DFT results

AgGaSiTe4 (I-4, No. 82)
functional: an optimally tuned hybrid (PBE-based)
tuned share of exact exchange at short range: 29.1 %
spread of the Wannier function that it's tuned on: 3.27 Å²

RbK3Nb3SbO12 (R3m, No. 160)
functional: HSE
calculated band gap: 3.93 eV

Ca(HSeO3)2·H2O (P-1, No. 2)
functional: r2SCAN+rVV10
energy of formation: -1.39 eV/atom

BiHg2BeF7 (Cc, No. 9)
functional: r2SCAN, on the structure from HSE06, of the electrons alone, at long wavelengths
refractive index in r2SCAN: 1.726
birefringence in r2SCAN: 0.267